Compound  Case  Functional  Remark  net Ru GPC at 100 °C [atoms/nm²]  net Ru GPC at 200 °C [atoms/nm²]  net Ru GPC at 300 °C [atoms/nm²]  net Ru GPC at 400 °C [atoms/nm²]
thermal ALD of ruthenium on Ru(0001) with bis(ethylcyclopentadienyl)ruthenium as the precursor and HCHO as the co-reactant  doses: 10 Pa for 2 s then 100 Pa for 10 s, with 5 s purges  a mean-field microkinetic model on optB88-vdW//rev-vdW-DF2 (worse than guessing on published processes)  this model missed its lab check; the model has no sink for the precursor's carbon, so any that stays limits growth; no growth of Ru, with solid C favoured; that may be false, as this functional puts deposition too far uphill  0.00  0.00  0.00  0.00